[MS-B86bl] Sc3Ir2Hg3 (space group P-62m, no. 189): E_f = -0.6 eV atom⁻¹
[LDA] BaPbCl4 (space group P4/mmm, no. 123): E_f = -2.3 eV atom⁻¹
[MS0] CuAgSe3 (space group C2, no. 5) (remark: doubtful: it includes the strain energy of another functional's geometry): E_f = 0.0 eV atom⁻¹
[LDA] Sn3MgO4 (space group Amm2, no. 38): E_f = -1.6 eV atom⁻¹
[PET-OMat-S (machine-learned potential)] Cd2PbSiBi4 (space group I-42m): E_f = 0.2 eV atom⁻¹
[PET-OMat-S (machine-learned potential)] TiVPb2S8 (space group P-3m1, no. 164) (remark: doubtful: it includes the strain energy of another functional's geometry): E_f = -0.4 eV atom⁻¹
[HSE06] CdFe2O4 (space group Imma): E_f = -1.5 eV atom⁻¹; vs experiment: CdFe2O4 (Fd-3m): formation enthalpy -1065 kJ/mol (298 K)
[PBEsol] CuCo7 (space group P-6m2): E_f = 0.1 eV atom⁻¹
[PET-MAD-S 1.6 (machine-learned potential)] HfIn2F8 (space group C2/m, no. 12): E_f = -3.2 eV atom⁻¹
[SevenNet-l3i5 (machine-learned potential)] Pd4In3Sn2Sb (space group P3m1, no. 156): E_f = -0.4 eV atom⁻¹
[PET-OMat-S (machine-learned potential)] Ga2SeTe2 (space group R3m) (remark: doubtful: it includes the strain energy of another functional's geometry): E_f = -0.2 eV atom⁻¹
[LDA] Nb3S4Se2 (space group P3m1, no. 156) (remark: doubtful: it includes the strain energy of another functional's geometry): E_f = -1.1 eV atom⁻¹
[rVV10] Hf3TaSe8 (space group P-3m1, no. 164) (remark: doubtful: it includes the strain energy of another functional's geometry): E_f = -1.1 eV atom⁻¹
[r²SCAN] W6IrRh (space group Pm-3, no. 200): E_f = 0.0 eV atom⁻¹
[r2SCAN+SOC] ScPd2Sb (space group P63/mmc, no. 194): E_f = -0.8 eV atom⁻¹
[r²SCAN] GaAlSb2 (space group Pmm2): E_f = -0.2 eV atom⁻¹